indium zinc oxide (amorphous, 1 In per 3 Zn), Zn atom (bonded to 4 O at 1.93 to 2.05 Å), pristine, quenched model 2 / HSE06 on r2SCAN geometries (remark: such values missed their lab check; a learned potential made the glass) / ⁶⁷Zn quadrupolar coupling constant C_Q 18.8 MHz
Al2Ti (Cmmm, orthorhombic), vacancies created by randomly removing Al atoms, 9% of Al sites, equivalent to 6.2 per 100 total lattice sites, no thermal vibrations, isotropic average / LDA + Kubo-Greenwood on PBEsol geometries (remark: not checked against measurements) / residual resistivity ρ_0 96.4 μΩ cm / ratio of residual resistivity ρ_0 to defect content 15 μΩ cm per % of sites
Al/Ni-terminated (110) face of NiAl with one sulfur atom substituted at a top-layer aluminum site, relaxed S position: off-site / BEEF-vdW on rescaled rev-vdW-DF2 geometries (remark: the same calculation in rev-vdW-DF2 missed its lab check on pure metals) / E_f(S_Al) referenced to H2S(g) − H2(g) and solid Al 0.63 eV / E_segr from a like site at 4.2 Å depth to this site (negative if exothermic) -1.94 eV
nucleophilic cleavage by F⁻ of the Si–N bond in the Si(NHSiH3)2(NH2)-NH2 cluster model of Si3N4 in aqueous media, explicit solvation by 3 further H2O, 1 mol dm⁻³ etchant, by an associative mechanism / PBE0-D3(BJ)/SMD//B3LYP-D4 (remark: this method missed its lab check; the change with temperature is unreliable; ωB97M-V's Si-N barriers are far below those from measured etch rates) / log₁₀(k_TST/s⁻¹) per bond (80 °C, [etchant] = 1 M) 2.2
gas-phase reaction Bi(NEtMe)3 → Bi(NEtMe)2 + NEtMe / ωB97M-V//PBE0-D3(BJ) (remark: not checked against measurements) / bond dissociation energy at 298 K (as an enthalpy) 186.6 kJ/mol / Gibbs free energy change of the reaction at 298 K and 1 bar 125 kJ/mol / Gibbs free energy change of the reaction at 500 K and 1 bar 82 kJ/mol / Gibbs free energy change of the reaction at 700 K and 1 bar 40 kJ/mol
hydrogen-covered 4H-SiC(11-20), neutral N atom on C's site, surface cell area 1.07 nm² / HSE06-D3(BJ)//r2SCAN+rVV10 (remark: r2SCAN+rVV10 missed its lab check; its electronic state is in doubt; may include the trapping of the dopant's carrier) / segregation energy from the fifth atomic layer to the top atomic layer (negative if favourable) 0.22 eV / energy of segregation to atomic layer 3 from atomic layer 5 (negative values favor segregation) 0.04 eV / segregation energy from the fifth atomic layer to the fourth atomic layer (negative if favourable) 0.00 eV / segregation energy from the fifth atomic layer to the top atomic layer, with that site's H gone to the gas as ½ H2 (negative if favourable) -1.72 eV
the aqueous cleavage of the Si-O bond of SiH(OH)2-OSiH3 (a cluster model of hydrogen silsesquioxane) by water (helped by H3PO4), 3 further explicit waters, etchant at 1 mol/L, associative path / ωB97M-V/C-PCM//B3LYP-D4 (remark: this method missed its lab check) / Gibbs free energy barrier at 25 °C (largest rise from the reactants or any preceding minimum) 83.8 kJ/mol / log₁₀(k_TST/s⁻¹) per bond (25 °C, [etchant] = 1 M) -1.9
gas-phase reaction AuMe(CO) → AuMe + CO / PBE0-D3(BJ) / length of the Au-C bond to the dissociating ligand before dissociation 1.930 angstrom / total bond order to the leaving ligand (Wiberg-Mayer analysis) 0.70 / relaxed force constant of the bond that breaks 251 N/m / q_Bader(leaving ligand) in the reactant 0.02 e / non-ZPE-corrected dissociation energy to fragments in their unrelaxed geometries 155 kJ/mol
amorphous In-Ga-Zn-O (In:Ga:Zn = 3:1:1), In atom (neighbours O at 2.08, 2.13, 2.14 and 2.15 Å; nearest metal Ga at 3.08 Å; 1.92 Å from the defect) at an O vacancy (charge +1; the missing O was bonded to 4 In; nearest metals In at 1.9 Å, In at 2.1 Å, In at 2.3 Å, In at 2.8 Å and Zn at 3.8 Å) / HSE06 on r2SCAN geometries (remark: a learned potential made the glass; the structure isn't a minimum in HSE06; this form is never the stable one in HSE06) / s-like net spin within the atom's PAW radius 0.035 electrons / p component of the local spin magnetization in the PAW sphere 0.029 electrons / spin-up minus spin-down d occupation in the atom's PAW sphere 0.013 electrons
wurtzite AlN doped with 16.7% Y on the cation sites, (0001) film, -1% biaxial strain, one Al40Y8N48 SQS, lowest-barrier unconstrained switching path found, 48 f.u. / HSE06 on r2SCAN+rVV10 geometries (remark: not checked against measurements) / polarisation switching barrier 60.3 meV per formula unit
Si(100)-(2×1), with one H on each dimer atom, band of the rock of CH3 bonded to Al (the highest in wavenumber of 3 such; one mode per cell) at the reacting site after the step Si-H* + AlMe3 → Si-AlMe2* + CH4, 1.2 nm² cell / r2SCAN+rVV10 (remark: not checked against measurements; this method's intensities are noisy on Si and Ge, and weak ones by twofold or more; the product may have lower forms) / I_IR per cell (E ⊥ surface) 73 km/mol
[Ru(NH3)5(H2O)]³⁺(aq) + NH3(aq) ⇌ [Ru(NH3)6]³⁺(aq) + H2O / ωB97M-V/SMD//B3LYP-D4 with no outer waters (remark: this method missed its lab check; the method's mean absolute error on like measurements is 8.1 log units) / log K for binding at 25 °C 7.6 / ΔG°_rxn(25 °C) -43.1 kJ/mol
Ga_Sn point defect in unsupported puckered 2D SnS / HSE06 hybrid DFT (remark: a lower bound, as the guest's own compounds aren't counted; not checked against measurements) / defect formation energy in the neutral charge state, Sn-rich limit, elemental solid Ga reference 0.47 eV / defect formation energy in the neutral charge state, S-rich limit, elemental solid Ga reference -0.35 eV
GaInO4Zn (P2/m, monoclinic), aluminum dopant on a zinc site adjacent to a vacancy on the oxygen sublattice, cation-ordered structure, O site coordinated by 2 Ga + 2 Zn, average distance 2.03 Å, total magnetic moment 1 μB for q = +2 and 0 μB for q = +1, metastable configuration for q = +2 / r2SCAN meta-GGA (remark: one charge is never the lowest (negative U); the pair isn't bound at some charges; such barriers missed their lab check, and real ones can be far lower) / Marcus electron-capture barrier, q = +2 0.00 eV / height of the crossing point above the initial-state minimum in the configuration coordinate diagram, hole capture at q = +1 0.06 eV / Marcus hole-capture barrier, q = +1 0.04 eV
amorphous SiO2 with 4.1 OH per nm², reaction [C4H7O2]* + Mo(CO)6 → [C4H7O2]Mo(CO)5* + CO at a full inhibitor layer of butanoic acid (bound by nPrCOOH + OH* → C4H7O2* + H2O; 3.4 per nm²), 1.45 nm² cell, gas at 10 Pa / transition-state theory on HSE06-D3(BJ)//r2SCAN+rVV10 (remark: not checked against measurements; an unconfirmed saddle; one patch of a glass that a learned potential made; the separated products may be too high; the slab has a lower form; with estimated vibrations) / base-10 logarithm of the per-site net rate in s⁻¹ at 150 °C, assuming no competing reactions -6.0 / base-10 logarithm of the per-site net rate in s⁻¹ at 250 °C, assuming no competing reactions -4.8 / base-10 logarithm of the per-site net rate in s⁻¹ at 350 °C, assuming no competing reactions -4.0
appearance of F⁺ from gaseous OsO2F2 under electron impact (co-products: OsO2F + 2 e⁻) / CCSD(T)//ωB97X-D3(BJ) (remark: not checked against measurements; some of this molecule's thresholds have a large triples correction) / thermodynamic threshold (T = 0 K) 20.68 eV
dissociation step *Co(CO)(NO) → *Co(CO) + *NO on the (0001) facet of Co / harmonic transition-state theory on RPBE//rev-vdW-DF2 / log10 of the reverse reaction rate per site in s⁻¹ at unit coverages and 300 °C 10.8
gas-phase dissociation HfCp(NMe2) → HfCp + NMe2 / B2GP-PLYP-D3(BJ)//ωB97X-D3(BJ) (remark: not checked against measurements; spin-contaminated) / BDE at 0 K 3.97 eV
transition state of the gas-phase reaction Hf(CH3)2Cp2 + SiH(OSiH3)3 → HfH(CH3)Cp2 + Si(CH3)(OSiH3)3, singlet path; second reactant: a molecular model of a hydride; surface modeled: silica / ωB97X-D3(BJ) / abs(ν_imag) 132 cm^-1 / internuclear distance R(Hf–Si) of the additional bond between the two reactant fragments 3.09 angstrom / Mayer bond order for the additional inter-reactant Hf-Si bond 0.22 / total Hirshfeld charge of the reactant 1 fragment 0.13 e
oxygen vacancy in amorphous indium–gallium–zinc oxide (In:Ga:Zn atomic ratio 1:4:1), 174-atom model no. 8 / HSE06 (relaxed in HSE06) (remark: a learned potential made the glass; not checked against measurements; the RPA puts such levels lower in energy) / CTL (+2/0) depth from the CBM, most stable site at each charge 0.13 eV
pristine Cu(100) surface, reaction SiMe3(NMe2) → SiMe3* + NMe2* (dissociative adsorption), surface cell area 1.01 nm² / r2SCAN+rVV10 / transition-state interatomic distance of the Si–N bond broken in the reaction 2.33 angstrom / lower bound on ν‡ (imaginary mode, absolute value) 194 cm^-1
5-atom Cu cluster on Ge(100)-(2×1):H with one H on each dimer atom, most stable cluster geometry obtained, surface reaction not included / rev-vdW-DF2 (remark: the same calculation in r2SCAN+rVV10 missed its lab check; an atom lies within the surface; may include a change of the surface itself; includes the cost of raising sunken adatoms to the surface; rests on an intact structure that is metastable against reacting with the surface) / reaction energy for cluster(N) → cluster(N−1) + isolated adatom, all adsorbed 1.14 eV
pristine Ru(0001), reaction Ru(dmbd)(CO)3 → C9H9O3Ru* + H* (by C-H scission; Ru(dmbd)(CO)3 = tricarbonyl(2,3-dimethylbutadiene)ruthenium) at a full inhibitor layer of bis(dimethylamino)dimethylsilane (bound by SiMe2(NMe2)2 → SiC6H17N2* + ½ H2; 1.9 per nm²), in-plane cell area 1.57 nm², pressure of the gas 10 Pa / transition-state theory on r2SCAN+rVV10 (remark: not checked against measurements; an unconfirmed saddle; the inhibitors move aside, over an unknown barrier; with estimated vibrations) / Arrhenius activation energy for reaction from the adsorbed state (250 °C) 1.20 eV / lg(A/s⁻¹) for the forward reaction of the adsorbed reactant, T = 250 °C 11.7 / log10[k(250 °C)/s⁻¹] for the adsorbed precursor state reacting 0.2 / log10 of the rate constant of the reverse reaction in s⁻¹ at 250 °C 3.3 / decadic logarithm of the reaction probability per incident molecule at 250 °C -14.0
Al3Ta thermal ALD (Ta(CH3)3Cl2/purge/AlH3(N(CH3)3)/purge) on Al-terminated Al3Ta(110), doses: 10 Pa for 2 s then 100 Pa for 10 s, with 5 s purges / a mean-field microkinetic model on r2SCAN+rVV10//rev-vdW-DF2 (worse than guessing on published processes) (remark: this model missed its lab check; growth from the precursor alone may be false; the model has no sink for the precursor's carbon, so any that stays limits growth; some by-products' volatility is assumed; saturation is unsure, as dense layers rebuild the surface; no growth of Al3Ta, with solid TaC favoured; that may be false, as this functional puts deposition too far uphill; not yet steady) / net Al gain per ALD cycle at a substrate temperature of 100 °C 0.0055 atoms/nm² / net Ta gain per ALD cycle at a substrate temperature of 100 °C 0.00 atoms/nm²